DFT results

| Formula | Symmetry | System | Theory | B_0 [GPa] |
|---|---|---|---|---|
| AlBGaP4Sc | Pm | (1+1) SL | PET-OMAD-S (machine-learned potential) | 77 |
| ThNCl | P4/nmm | - | PET-MAD-S 1.6 (machine-learned potential) | 82 |